DFT results

actinium nitride [P63mc] was studied in DFT (r2SCAN), where its unit-cell edge length a equals 4.288 Å, its lattice constant c equals 6.269 Å, its crystallographic density Dx equals 8.020 g/cc, its avg. NN distance rNN equals 2.543 Å and its minimum interatomic distance equals 2.543 Å. Within DFT-PBE, a two-dimensional structure of In2AlSe3 (remark: doubtful: it includes the strain energy of another functional's geometry) is found to have an E_f of -0.6 eV/atom. Within DFT-PBE, Te substituting for Br (site 2 of 2) in Li3Cl2Br [P3m1] (1 in 8) is found to have a substitution energy E_sub of 3.3 eV. the TiVO4(010) surface [Pmn21] (3.7 Å film) was studied in HSE06+D3(BJ)-ATM (remark: doubtful: the step to a band edge, which was taken from another method's bands, may not hold here), where its computed VBM–CBM gap equals 2.5 eV. A neutral Al vacancy (site 1 of 3) in LuAl3O6 [R3] (40-atom cell) was studied in DFT (r2SCAN), where its average nearest-neighbor outward relaxation at the defect site equals 0.201 Å and its largest displacement magnitude among host-lattice atoms equals 0.466 Å. Within DFT-PBE, substitutional B on the Si site (B_{Si}) (site 2 of 4) in silica [P1] (1 in 8) (remark: doubtful) is found to have a substitution energy E_sub of 4.1 eV. Within SevenNet-0 (machine-learned potential), a neutral native O interstitial (O_{i}) in MgTiTa2O8 [P2] (24-atom cell, from the pure elements) is found to have a formation enthalpy of 2.0 eV. the AgAl(10-11) surface [R-3m] (10.2 Å film) was studied in PW91 (remark: doubtful), where its electronic DOS in a window of about ±0.2 eV centered on the Fermi energy equals 0.297 states/eV per atom. Within DFT-PBEsol, Cr2MoB12 [Immm] is found to have a crystallographic density Dx of 4.751 g/cc, an avg. NN distance rNN of 1.823 Å, a unit-cell edge length a of 4.808 Å, a length of lattice vector b of 5.570 Å, a lattice constant c of 8.604 Å and an average distance from Cr to its 12 nearest neighbors of 2.181 Å. Within DFT (r2SCAN), ordered Al0.5In0.5 [P4/mmm] is found to have an electronic DOS in a window of about ±0.4 eV centered on the Fermi energy of 0.412 states/eV per atom. A (001) film of Ti2Ag (about 12 Å thick) was studied in DFT-PBE, where its electronic DOS in a window of about ±0.2 eV centered on the Fermi energy equals 1.560 states/eV per atom. The (0001) surface of Mn3Sn [P63/mmc] (8.6 Å film) was studied in DFT (LDA), where its work function Φ equals 4.5 eV. CoWMo2Si8 [Immm] was studied in DFT-PBEsol, where its average distance from Co to its 10 nearest neighbors equals 2.549 Å. the Mg2CdZn3O6(10-10) surface [P31m] (5.0 Å film) was studied in DFT (r2SCAN), where its CBM depth below vacuum equals 3.7 eV. Within vdW-DF-C09, Ni2Cu3 [Immm] is found to have a computed VBM–CBM gap of 0.0 eV. Within DFT-PBE, the ordered Sn0.5Ge0.5O2(010) surface [Cmmm] (10.0 Å film) is found to have an ionization potential of 7.2 eV.